Calculated properties

1. SiGeO₄ (P4̄2₁m, No. 113): r²SCAN (remark: doubtful: it includes the strain energy of another functional's geometry) E_form -2.36 eV per atom